First-principles data

alpha-cristobalite SiO₂ (101) surface bearing 4.9 F per square nanometre, ligand transfer F* + AlF(CH3)2 → CH3* + AlF2(CH3), which hands CH3 to a top Si atom (originally bonded to 3 O and 1 F), 1.63 nm² cell; transition-state theory on rev-vdW-DF2//r²SCAN+rVV10 (remark: r2SCAN+rVV10 missed its lab check on barriers; a higher saddle may lie on the way); log10 of the rate of crossing the barrier in s⁻¹ (from the gas at 1 Torr, per free site, 150 °C) -5.8; log10 of the rate of crossing the barrier in s⁻¹ (from the gas at 1 Torr, per free site, 250 °C) -4.8; log10 of the rate of crossing the barrier in s⁻¹ (from the gas at 1 Torr, per free site, 350 °C) -4.1; log10 of the rate constant of crossing the barrier in s⁻¹ (from the adsorbed state, 150 °C) 1.0; log10 of the rate constant of crossing the barrier in s⁻¹ (from the adsorbed state, 250 °C) 2.9; log10 of the rate constant of crossing the barrier in s⁻¹ (from the adsorbed state, 350 °C) 4.2